compound; case; functional; shortest Hf–ligand bond distance among the carboxyl O donors [Å]; greatest interatomic distance between hafnium and a carboxyl oxygen bonded to it [Å]; shortest Hf–O(hydroxo) bond distance [Å]; longest Hf–OH bond [Å]
[Hf(C3H2O4)(OH)4]2- in aqueous media; "octahedral, singlet, ligand bound by 2 carboxyl O; ligand, in any protonation state: malonate"; B3LYP-D4/C-PCM with no outer waters; 2.201; 2.224; 2.039; 2.081